First-principles data

PBEsol gives CsTlTaCl6 [P3m1] (-3% biaxial strain in the (0001) plane) a density of electronic states g(E) within roughly 0.2 eV on either side of the Fermi level of 0.918 states/eV per atom, a strain energy E_s of 7.364 meV atom⁻¹ and an average in-plane stress (tensile positive) of -1.499 GPa.